Simulation summary

## pseudomorphic Ni/TaC(100) with a clean substrate surface
rev-vdW-DF2 results
remark: the same calculation in r2SCAN+rVV10 missed its lab check on wetting
energy per atom to add ML 1, referenced to strain-free bulk metal (negative if wetting): 0.62 eV
film growth energy per atom for monolayer 2, referenced to the relaxed bulk metal: 0.07 eV
film growth energy per atom for monolayer 3, referenced to the relaxed bulk metal: 0.12 eV
areal energy cost of depositing the first monolayer from the bulk metal (negative if favorable): 1.01 J/m^2

## pseudomorphic Ta/MgO(100) with a clean substrate surface
PBEsol results
remark: the same calculation in r2SCAN+rVV10 missed its lab check on wetting
energy per atom to add ML 1, referenced to strain-free bulk metal (negative if wetting): 2.47 eV
film growth energy per atom for monolayer 2, referenced to the relaxed bulk metal: -0.12 eV
film growth energy per atom for monolayer 3, referenced to the relaxed bulk metal: 0.25 eV
areal energy cost of depositing the first monolayer from the bulk metal (negative if favorable): 4.49 J/m^2
−E_ads per atom for the first monolayer, relative to free atoms (positive = bound): 6.46 eV

## pseudomorphic Ir on W(110)
rev-vdW-DF2 results
remark: the same calculation in r2SCAN+rVV10 missed its lab check on wetting
energy per atom to add ML 1, referenced to strain-free bulk metal (negative if wetting): -0.57 eV
film growth energy per atom for monolayer 2, referenced to the relaxed bulk metal: 0.55 eV
film growth energy per atom for monolayer 3, referenced to the relaxed bulk metal: 0.27 eV
areal energy cost of depositing the first monolayer from the bulk metal (negative if favorable): -1.29 J/m^2
−E_ads per atom for the first monolayer, relative to free atoms (positive = bound): 8.28 eV
energy of the substrate-capped first monolayer relative to the uncapped overlayer, per film atom: 0.64 eV

## Os lattice-matched in-plane to an Zn(0001) substrate
r2SCAN+rVV10 results
remark: this method missed its lab check on wetting
energy per atom to add ML 1, referenced to strain-free bulk metal (negative if wetting): 1.45 eV
film growth energy per atom for monolayer 2, referenced to the relaxed bulk metal: 0.28 eV
film growth energy per atom for monolayer 3, referenced to the relaxed bulk metal: 0.13 eV
areal energy cost of depositing the first monolayer from the bulk metal (negative if favorable): 3.99 J/m^2
−E_ads per atom for the first monolayer, relative to free atoms (positive = bound): 7.11 eV
energy of the substrate-capped first monolayer relative to the uncapped overlayer, per film atom: -0.65 eV

## pseudomorphic Cu/TaC(100) with a clean substrate surface
RPBE results
remark: the same calculation in r2SCAN+rVV10 missed its lab check on wetting
energy per atom to add ML 1, referenced to strain-free bulk metal (negative if wetting): 0.60 eV
film growth energy per atom for monolayer 2, referenced to the relaxed bulk metal: -0.17 eV
film growth energy per atom for monolayer 3, referenced to the relaxed bulk metal: 0.07 eV
areal energy cost of depositing the first monolayer from the bulk metal (negative if favorable): 0.97 J/m^2
−E_ads per atom for the first monolayer, relative to free atoms (positive = bound): 2.44 eV

## Hf lattice-matched in-plane to an V(100) substrate
rev-vdW-DF2 results
remark: the same calculation in r2SCAN+rVV10 missed its lab check on wetting
energy per atom to add ML 1, referenced to strain-free bulk metal (negative if wetting): -0.31 eV
film growth energy per atom for monolayer 2, referenced to the relaxed bulk metal: 0.29 eV
film growth energy per atom for monolayer 3, referenced to the relaxed bulk metal: -0.03 eV
areal energy cost of depositing the first monolayer from the bulk metal (negative if favorable): -0.55 J/m^2
−E_ads per atom for the first monolayer, relative to free atoms (positive = bound): 6.79 eV
energy of the substrate-capped first monolayer relative to the uncapped overlayer, per film atom: 1.06 eV

## pseudomorphic Ta on Ir(100)
rev-vdW-DF2 results
remark: the same calculation in r2SCAN+rVV10 missed its lab check on wetting
energy per atom to add ML 1, referenced to strain-free bulk metal (negative if wetting): -0.39 eV
film growth energy per atom for monolayer 2, referenced to the relaxed bulk metal: -0.15 eV
film growth energy per atom for monolayer 3, referenced to the relaxed bulk metal: 0.22 eV
areal energy cost of depositing the first monolayer from the bulk metal (negative if favorable): -0.83 J/m^2
−E_ads per atom for the first monolayer, relative to free atoms (positive = bound): 8.64 eV
energy of the substrate-capped first monolayer relative to the uncapped overlayer, per film atom: -0.99 eV

## Rh lattice-matched in-plane to an Fe(100) substrate
rev-vdW-DF2 results
remark: the same calculation in r2SCAN+rVV10 missed its lab check on wetting
energy per atom to add ML 1, referenced to strain-free bulk metal (negative if wetting): -0.29 eV
film growth energy per atom for monolayer 2, referenced to the relaxed bulk metal: 0.35 eV
film growth energy per atom for monolayer 3, referenced to the relaxed bulk metal: -0.03 eV
areal energy cost of depositing the first monolayer from the bulk metal (negative if favorable): -0.58 J/m^2
−E_ads per atom for the first monolayer, relative to free atoms (positive = bound): 6.40 eV
energy of the substrate-capped first monolayer relative to the uncapped overlayer, per film atom: 0.28 eV

## Ni lattice-matched in-plane to an Ru(0001) substrate
rev-vdW-DF2 results
remark: the same calculation in r2SCAN+rVV10 missed its lab check on wetting
energy per atom to add ML 1, referenced to strain-free bulk metal (negative if wetting): -0.09 eV
film growth energy per atom for monolayer 2, referenced to the relaxed bulk metal: 0.20 eV
film growth energy per atom for monolayer 3, referenced to the relaxed bulk metal: 0.19 eV
areal energy cost of depositing the first monolayer from the bulk metal (negative if favorable): -0.22 J/m^2
energy of the substrate-capped first monolayer relative to the uncapped overlayer, per film atom: 0.56 eV

## Os lattice-matched in-plane to an Fe(100) substrate
PBEsol results
remark: the same calculation in r2SCAN+rVV10 missed its lab check on wetting
energy per atom to add ML 1, referenced to strain-free bulk metal (negative if wetting): 0.58 eV
film growth energy per atom for monolayer 2, referenced to the relaxed bulk metal: 0.37 eV
film growth energy per atom for monolayer 3, referenced to the relaxed bulk metal: 0.16 eV
areal energy cost of depositing the first monolayer from the bulk metal (negative if favorable): 1.19 J/m^2
−E_ads per atom for the first monolayer, relative to free atoms (positive = bound): 8.88 eV
energy of the substrate-capped first monolayer relative to the uncapped overlayer, per film atom: -0.21 eV

## Zn lattice-matched in-plane to an Zr(0001) substrate
r2SCAN+rVV10 results
remark: this method missed its lab check on wetting; the slab's magnetism may be an artefact
energy per atom to add ML 1, referenced to strain-free bulk metal (negative if wetting): -0.19 eV
film growth energy per atom for monolayer 2, referenced to the relaxed bulk metal: 0.07 eV
film growth energy per atom for monolayer 3, referenced to the relaxed bulk metal: 0.07 eV
areal energy cost of depositing the first monolayer from the bulk metal (negative if favorable): -0.34 J/m^2
−E_ads per atom for the first monolayer, relative to free atoms (positive = bound): 1.88 eV
energy of the substrate-capped first monolayer relative to the uncapped overlayer, per film atom: 0.19 eV

## Co lattice-matched in-plane to an Nb(110) substrate
r2SCAN+rVV10 results
remark: this method missed its lab check on wetting; the reference is hcp Co, though this method puts fcc lower
energy per atom to add ML 1, referenced to strain-free bulk metal (negative if wetting): 0.24 eV
film growth energy per atom for monolayer 2, referenced to the relaxed bulk metal: 0.34 eV
film growth energy per atom for monolayer 3, referenced to the relaxed bulk metal: 0.45 eV
areal energy cost of depositing the first monolayer from the bulk metal (negative if favorable): 0.51 J/m^2